DFT results

formula & space group & theory & calculated smallest direct gap [eV] \\
\hline
InPb$_2$NbO$_6$ & #123 & r2SCAN & 2.043 \\